Calculated properties

compound & space group & case & method & remark & electron affinity [eV] \\
\hline
GaIn3PSb3 & No. 160 & (11-20) slab, 6.6 Å film & HSE06 & - & 4.30 \\
lithium metaaluminate & No. 141 & (110) slab, 9.6 Å film & PBEsol+D3(BJ) & - & 1.90 \\
ordered KTe0.5Se1.5 & No. 14 & (001) slab, 6.3 Å film & HSE06 & - & 2.82 \\
Rb2CaCl2I2 & I4/mmm & (100) surface, 8.0 Å film & optB88-vdW & - & 1.61 \\
Rb2PBr5 & - & (100) thin film, about 12 Å thick (on the ordered crystal's own axes) & HSE12s & - & 3.24 \\
Pb3SnSe4 & C2/m & (010) surface, 8.6 Å film & HSE06 & - & 3.36 \\
silicon arsenide & - & V_Si^{0} (site 2 of 3) in a sheet, 36-atom cell & HSE06 & - & 4.59 \\
CsLiSnCl6 & P312 & (11-20) surface, 13.0 Å film & GGA-PBEsol & - & 4.91 \\
ordered In0.2Al0.8Sb & No. 82 & (100) slab, 19.7 Å film & r²SCAN & - & 4.26 \\
PbCaBa & No. 129 & (001) slab, 8.4 Å film & r²SCAN+rVV10 & - & 1.80 \\
Ag2BaGeS4 & No. 23 & (100) slab, 10.0 Å film & r²SCAN & doubtful: a label or description may not fit the structure that was computed & 3.83 \\
Cs4RuO4 & - & (010) film, about 13 Å thick (on the ordered crystal's own axes) & HSE06 & - & 2.58 \\